Calculated properties

We ran r2SCAN on the (10-10) facet of hexagonal AlCu6Si (P-6m2) and found that its surface energy γ is 1.3 J m-2.

We ran r²SCAN+rVV10 on the (201) surface of Rb5PdO2Te (P4/mmm) and found that its surface energy γ is 0.3 J m-2.

When the (110) facet of monoclinic VTiSrTl5S8 (P2) (another cut) is calculated with r²SCAN+rVV10, the surface energy γ is 0.3 J m-2.

We ran r2SCAN on the (311) facet of cubic VAg3Se4 (P-43m) (remark: may be polar) and found that its surface energy γ is 0.4 J m-2.